DFT results

| crystal | space group | system | theory | result |
|---|---|---|---|---|
| one Y atom on free-standing monolayer 1H-TaS2 with one Ta vacancy | - | where it lands | rev-vdW-DF2 | Bader charge of Y 1.83 e; Hirshfeld moment of Y 0.00 μB; net spin moment 0 μB; shortest Y-S distance 2.49 Å |
| cubic Y2O3 | - | Cl-on-O substitution (Cl_O), charge state +1 | r²SCAN | Bader charge of Y (one atom 2.5 Å from the defect's centre) 2.14 e; Bader charge of Y (mean over 2 atoms 2.6 Å from the defect's centre) 2.17 e; Bader charge of Y (one atom 2.8 Å from the defect's centre) 2.19 e; Bader charge of O (mean over 2 atoms 2.9 Å from the defect's centre) -1.46 e; Bader charge of O (mean over 2 atoms 3.1 Å from the defect's centre) -1.47 e; Bader charge of O (mean over 2 atoms 3.2 Å from the defect's centre) -1.46 e |
| one Y atom on free-standing monolayer GaS with one S vacancy in the upper face | - | where it lands from above | r2SCAN+rVV10 | Bader charge of Y 1.54 e; Hirshfeld moment of Y 0.43 μB; net spin moment 1 μB; shortest Y-S distance 2.73 Å; shortest Y-Ga distance 2.76 Å |
| Ru | P63/mmc | Y on Ru's site at the top of the slip by 1/3[-12-10] on (10-10) | r²SCAN | Bader charge of Y (on the site nearest the fault plane) 1.53 e; distance from Y to its nearest atom (on the site nearest the fault plane) 2.592 Å; Bader charge of Y (far from the fault) 1.47 e; distance from Y to its nearest atom (far from the fault) 2.742 Å; relaxation volume (far from the fault) 10.0 Å³ |
| single Y atom on free-standing ML 1H-WS2 with an in-plane S divacancy, both vacancies in the top face at adjacent sites | - | where the adatom comes to rest after approaching the upper face | r2SCAN+rVV10 | Bader charge of Y 1.58 e; Hirshfeld moment of Y 0.26 μB; net spin moment 1 μB; shortest Y-W distance 2.89 Å; shortest Y-S distance 2.93 Å |
| Y adatom on free-standing 1L 1H-MoS2 with one V_Mo point defect | - | at its adsorption site | r2SCAN+rVV10 | Bader charge of Y 1.88 e; Hirshfeld moment of Y 0.04 μB; net spin moment 3 μB; shortest Y-S distance 2.46 Å |
| anatase TiO2 | I41/amd | F on O's site next to Y on Ti's site, charge 0, atom: Y with 5 O at 2.12 to 2.23 Å and 1 F at 2.25 Å, part of the defect | r²SCAN | Bader charge of Y (ground state) 2.25 e |
| one Y atom on ideal, vacancy-free freestanding monolayer graphene | - | at its adsorption site | r2SCAN+rVV10 | Bader charge of Y 1.02 e; shortest Y-C distance 2.56 Å |